{"formula": "4H-SiC/SiO₂ heterostructure formed on the polar faces (model no. 2)", "case": "C atom (bonded to 1 H at 1.09 Å, 1 C at 1.68 Å and 2 Si at 1.86 Å; 0.5 Å from the defect's centre; 0.1 Å into the amorphous SiO2 from the interface at the Si face (0001) of 4H-SiC) at a C dangling bond (backed by three Si, a C adatom over a second-layer C) with added H (charge +2; 0.5 Å into the amorphous SiO2 from the interface at the Si face (0001) of 4H-SiC) in a stack", "xc": "PBEsol ΔSCF on HSE06 geometries", "remark": "atoms' shifts narrowly missed their lab check; one small model of the interface; the defect has rebonded away from its first site; a final state kept from drawing electrons into an empty level; includes this model's interface dipole", "C 1s core-level shift relative to the mean binding energy inside defect-free 4H-SiC [eV]": 2.52, "initial-state part of ΔE_B(C 1s) w.r.t. the mean E_B of interior sites in 4H-SiC with the defect absent [eV]": 2.54, "screening contribution to the C 1s binding-energy shift, referenced to the average peak position inside the 4H-SiC without the defect [eV]": -0.02}
{"formula": "amorphous In-Ga oxide (In:Ga = 3:1)", "case": "O atom (bonded to 3 In and 1 Ga at 1.93 to 2.17 Å), defect-free, quenched sample 5", "xc": "HSE06 on r2SCAN geometries", "remark": "such values missed their lab check; a learned potential made the glass", "NQCC C_Q for ¹⁷O [MHz]": -1.64}
{"formula": "the reaction HCOOH* → CHOH* + O* on Rh(111) precovered with 1.3 (Cp) per nm²", "case": "1.57 nm² cell", "xc": "rev-vdW-DF2", "remark": "this method missed its lab check on clean surfaces' barriers; any barrier to entering the layer is left out", "energy of the activated complex relative to the reactant in the gas phase [eV]": 0.24}
{"formula": "bare tetragonal W2N(001), of the β-Mo2N type", "case": "etch step *NH + HCl(g) → Cl (on 2 W) + *NH-H (HCl splitting its H-Cl bond; once the site has reacted with 1 HCl), 1.46 nm² cell", "xc": "r2SCAN+rVV10", "remark": "not checked against measurements; a barrierless path may exist; a higher saddle may lie on the way; a lower path may exist; the reference surface relaxed to a lower form; the saddle covers only a later part of the step; the surface is metastable, as it has a lower form", "transition-state energy relative to the separated reactants [eV]": -1.26}
{"formula": "Al-site Y near the a-Al₂O₃/a-InGaZnO₄ interface", "case": "0.5 Å into the amorphous InGaZnO4 from interface 2, at a site bonded to 4 O, Fermi level at the VBM of amorphous InGaZnO4, against hcp Y and fcc Al", "xc": "HISS", "remark": "one site in one model; includes a wider rearrangement of the stack; not converged with the cell's size; a hybrid's energy for a metal is a doubtful reference; not checked against measurements", "E_f (q = 0) [eV]": 0.37}
{"formula": "one Xe atom on freestanding graphene perforated by a six-carbon, single-hexagon pore", "case": "at the transition state for passing through", "xc": "r2SCAN+rVV10", "remark": "within the noise", "highest harmonic vibrational frequency of the guest (sheet fixed) [cm⁻¹]": 82, "ω_harm of the guest (2nd highest mode, fixed sheet) [cm⁻¹]": 81, "ν‡ along the reaction coordinate (sheet held fixed) [cm⁻¹]": 33}
{"formula": "amorphous In-Ga oxide (In:Ga = 1:5)", "case": "metal atom (of those within 4 Å) whose 1s level changes most at an O vacancy (charge +2)", "xc": "HSE06 on r2SCAN geometries", "remark": "such values missed their lab check; a learned potential made the glass; some sites include a lasting rearrangement of the glass", "mean absolute ⁷¹Ga NQCC (C_Q) across 32 sites where that atom is Ga [MHz]": 25.7, "lowest gallium-71 quadrupolar coupling magnitude C_Q across 32 sites where the atom is gallium [MHz]": 11.0, "upper end of the range of unsigned ⁷¹Ga quadrupole couplings C_Q at 32 such gallium sites [MHz]": 49.0, "1σ variability of the ⁷¹Ga QCC magnitude (C_Q) among 32 Ga sites [MHz]": 8.4, "average magnitude of ⁷¹Ga C_Q in GaO_4 environments (28 sites) [MHz]": 26.3, "average magnitude of ⁷¹Ga C_Q in GaO_5 environments (4 sites) [MHz]": 21.6}
{"formula": "N on O's site with added H near the interface of amorphous Al2O3 on amorphous InGa3Zn2O8", "case": "0.2 Å into the amorphous InGa3Zn2O8 from interface 1", "xc": "HISS", "remark": "one site in one model; includes a wider rearrangement of the stack; an unsure charge correction; the passivant doesn't stay bonded at the defect; its depth differs with its charge; not checked against measurements", "energy gain on capture of a free H atom (positive if bound), Fermi level at the centre of the a-InGa₃Zn₂O₈ gap [eV]": 4.76}
{"formula": "monolayer SnSSe on monolayer GaSe, S-Sn-Se from the bottom, in AbbA AcB stacking", "case": "sites lettered from the bottom, anions in capitals, strained to a common lattice", "xc": "optB86b-vdW", "remark": "not checked against measurements", "potential step ΔV (upper minus lower vacuum) [mV]": 288.8}
{"formula": "a free-standing (10-10) film of 9 cation layers cut from α (corundum, R-3c) Ga2O3", "case": "indexed on a 5.0 × 5.0 × 13.4 Å cell, bare", "xc": "r2SCAN+rVV10", "remark": "not checked against measurements", "effective coordination number (ECN) in cation layer 1 from the surface, top and bottom averaged": 3.8, "effective coordination number (ECN) in cation layer 2 from the surface, top and bottom averaged": 5.25, "effective coordination number (ECN) in cation layer 3 from the surface, top and bottom averaged": 5.55, "effective coordination number (ECN) in cation layer 4 from the surface, top and bottom averaged": 5.6, "effective coordination number (ECN) in cation layer 5 from the surface, top and bottom averaged": 5.8}
{"formula": "a-In-Zn-O (cation ratio In:Zn = 5:1)", "case": "O atom (bonded to 3 In and 1 Zn at 2.01 to 2.50 Å), defect-free, quenched sample 7", "xc": "r2SCAN", "remark": "such values missed their lab check; a learned potential made the glass", "NQCC C_Q for ¹⁷O [MHz]": 2.83, "η_Q": 0.75}
{"formula": "a-Ga-Zn-O (cation ratio Ga:Zn = 2:1)", "case": "O atom (neighbours Ga at 1.77 Å (which has 4 O), Ga at 1.85 Å (3 O), Zn at 2.20 Å (5 O); 3.14 Å from the defect) at an O vacancy (charge 0; the missing O was bonded to 2 Ga and 2 Zn; nearest metals Ga at 1.6 Å, Ga at 1.8 Å, Zn at 2.5 Å, Zn at 2.6 Å and Zn at 2.8 Å), 1 eV broadening, energy scale calibrated to ZnO's measured peak", "xc": "r2SCAN with a full core hole", "remark": "such values missed their lab check; a learned potential made the glass", "X-ray absorption onset E_onset at the O K edge (0.25 Mb criterion) [eV]": 531.55, "centroid energy of the O K-edge absorption spectrum between 528 and 548 eV [eV]": 538.92, "photon energy of the 1st of 4 absorption maxima at the oxygen K edge [eV]": 533.9, "energy of the 2nd of 4 peaks in the O K-edge XANES [eV]": 535.8, "photon energy at the 3rd of 4 O K-edge absorption maxima [eV]": 538.2, "photon energy of the 4th of 4 absorption maxima at the oxygen K edge [eV]": 546.6}